C15b Laves phase CaMgNi<sub>4</sub>, double counting: fixed, kelvin: 600 / r2SCAN+DMFT at 600 K with a fixed double counting / magnetic ions' share of the states at the poorer edge of the gap by DMFT, taken as 0 if there is no gap or a wide band sets it: 0.00 %
CoBe<sub>3</sub> (I4/mmm), double counting: fixed, kelvin: 600 / r2SCAN+DMFT at 600 K with a fixed double counting / magnetic ions' share of the states at the poorer edge of the gap by DMFT, taken as 0 if there is no gap or a wide band sets it: 0.00 %
Fe<sub>3</sub>GaSi<sub>2</sub> (P6/mmm), double counting: fixed, kelvin: 600 / r2SCAN+DMFT at 600 K with a fixed double counting / magnetic ions' share of the states at the poorer edge of the gap by DMFT, taken as 0 if there is no gap or a wide band sets it: 0.00 %
Fe<sub>4</sub>Pt (I4/m), double counting: fixed, kelvin: 600 / r2SCAN+DMFT at 600 K with a fixed double counting / magnetic ions' share of the states at the poorer edge of the gap by DMFT, taken as 0 if there is no gap or a wide band sets it: 0.00 %
TiMn2 (P63/mmc), double counting: fixed, kelvin: 600 / r2SCAN+DMFT at 600 K with a fixed double counting / magnetic ions' share of the states at the poorer edge of the gap by DMFT, taken as 0 if there is no gap or a wide band sets it: 0.00 %
MnFe<sub>3</sub>Al<sub>4</sub> (P4/mmm), double counting: fixed, kelvin: 600 / r2SCAN+DMFT at 600 K with a fixed double counting / magnetic ions' share of the states at the poorer edge of the gap by DMFT, taken as 0 if there is no gap or a wide band sets it: 0.00 %
C14 TaFe<sub>2</sub>, double counting: fixed, kelvin: 600 / r2SCAN+DMFT at 600 K with a fixed double counting / magnetic ions' share of the states at the poorer edge of the gap by DMFT, taken as 0 if there is no gap or a wide band sets it: 0.00 %
CsFe<sub>4</sub>As<sub>2</sub> (R-3m), double counting: fixed, kelvin: 600 / r2SCAN+DMFT at 600 K with a fixed double counting / magnetic ions' share of the states at the poorer edge of the gap by DMFT, taken as 0 if there is no gap or a wide band sets it: 0.00 %
hcp Co, j: 1.25, double counting: fixed, kelvin: 600 / r2SCAN+DMFT at 600 K with J = 1.25 eV and a fixed double counting / magnetic ions' share of the states at the poorer edge of the gap by DMFT, taken as 0 if there is no gap or a wide band sets it: 0.00 %
Fe2CoSn (F-43m), double counting: fixed, kelvin: 600 / r2SCAN+DMFT at 600 K with a fixed double counting / magnetic ions' share of the states at the poorer edge of the gap by DMFT, taken as 0 if there is no gap or a wide band sets it: 0.00 %
CaMoO<sub>3</sub> (Pnma), double counting: following, kelvin: 600 / r2SCAN+DMFT at 600 K / magnetic ions' share of the states at the poorer edge of the gap by DMFT, taken as 0 if there is no gap or a wide band sets it: 0.00 %
Mn<sub>10</sub>Sn<sub>3</sub>Ge<sub>3</sub> (P-62m), double counting: fixed, kelvin: 600 / r2SCAN+DMFT at 600 K with a fixed double counting / magnetic ions' share of the states at the poorer edge of the gap by DMFT, taken as 0 if there is no gap or a wide band sets it: 0.00 %
FeO (C2/c), double counting: following, kelvin: 600 / PBEsol+DMFT at 600 K / magnetic ions' share of the states at the poorer edge of the gap by DMFT, taken as 0 if there is no gap or a wide band sets it: 0.00 %
ZrMn2 (P63/mmc), double counting: fixed, kelvin: 600 / r2SCAN+DMFT at 600 K with a fixed double counting / magnetic ions' share of the states at the poorer edge of the gap by DMFT, taken as 0 if there is no gap or a wide band sets it: 0.00 %
BiIrO<sub>4</sub> (P2<sub>1</sub>/c), double counting: following, kelvin: 600 / r2SCAN+DMFT at 600 K / magnetic ions' share of the states at the poorer edge of the gap by DMFT, taken as 0 if there is no gap or a wide band sets it: 0.00 %
Ni7Pt3 (Pmm2), double counting: fixed, kelvin: 600 / r2SCAN+DMFT at 600 K with a fixed double counting / magnetic ions' share of the states at the poorer edge of the gap by DMFT, taken as 0 if there is no gap or a wide band sets it: 0.00 %